DFT results

According to PBE0-D3(BJ) on r²SCAN+rVV10 geometries, the reaction Si-C + H2S → Si-SH + H-C of one molecule with one Si-C bond in amorphous silicon oxycarbide with 9% C and no H (modelled as Si42C10O64) (at one 1.93 Å bond picked as typical, with the attacked Si bonded to 2 O and 2 C, and the leaving C to 4 Si at angles of 108°, 111° and 127° to the bond) (remark: not checked against measurements; the glass is a bond-switching model) has an energy of the pre-reaction complex relative to the gas-phase molecule and the bare glass of -0.48 eV.
According to r²SCAN on r²SCAN+rVV10 geometries, the reaction Ti-O + H2S → Ti-SH + H-O of one molecule with one Ti-O bond in amorphous-phase TiO<sub>2</sub> (attack at the Ti of one TiO6 unit, 2.17 Å bond taken as typical, leaving O shared by 3 Ti at 102° and 112° to this bond) (remark: not checked against measurements; a learned potential made the glass; other bonds change too; the search is unsure in glasses with a metal; includes a lasting rearrangement of the glass) has an energy of the pre-reaction complex relative to the gas-phase molecule and the bare glass of 4.02 eV.